Calculated properties

amorphous Ga-Zn-O with Ga:Zn = 5:1, O atom (bonded to 2 Ga and 1 Zn; 2.61 Å from the defect) at interstitial H (charge -1; as H on metal; nearest metals Ga at 1.6 Å, Zn at 1.9 Å, Ga at 3.0 Å, Ga at 3.2 Å and Ga at 3.2 Å) by DFT (r2SCAN) (remark: not checked against measurements; a learned potential made the glass; usually not the lowest form at this charge; without the cell's charged background, about 0.2 eV higher per unit of positive charge; with the core hole its sign may differ) -> initial-state O 1s binding-energy shift (relative to its element's mean in the defect-free film) -0.28 eV, initial-state O 1s binding-energy shift (relative to the same atom without the defect) -0.33 eV
Ga2O3 with an amorphous structure, O atom (bonded to 3 Ga; 2.46 Å from the defect) at an O vacancy (charge +2; the missing O was bonded to 4 Ga; nearest metals Ga at 2.1 Å, Ga at 2.2 Å, Ga at 2.3 Å, Ga at 2.5 Å and Ga at 3.4 Å) by DFT (r2SCAN) (remark: not checked against measurements; a learned potential made the glass; without the cell's charged background, about 0.2 eV higher per unit of positive charge; with the core hole its sign may differ) -> initial-state O 1s binding-energy shift (relative to its element's mean in the defect-free film) 0.23 eV, initial-state O 1s binding-energy shift (relative to the same atom without the defect) 0.76 eV